Simulation summary

[TM] cubic LiYRhAs in F-43m: hole eff. mass (directional harmonic avg.) = 0.275 m₀